Rb2BaO2 (R-3m) / r2SCAN+rVV10 / D_calc 4.52 g/cm³ / signed distance to the hull of all other phases (positive above) 54 meV per atom / E_coh 3.67 eV per atom
N3NbRe5 (P63mc, hexagonal) / r2SCAN meta-GGA / magnetic moment 0.00 μB per atom
Fe13Si3 (Pm-3m) / r2SCAN meta-GGA / maximum atomic magnetic moment μ_max 2.85 μ_B / net magnetization 2.01 T / Fermi-level spin polarization magnitude 48 % / energy advantage of parallel spin alignment over the best alternative arrangement 94 meV per magnetic atom
BCa8Mn15P15Si (P1, triclinic) / r2SCAN meta-GGA / maximum atomic magnetic moment μ_max 3.87 μ_B / net magnetization 0.08 T / energy advantage of parallel spin alignment over the best alternative arrangement -377 meV per magnetic atom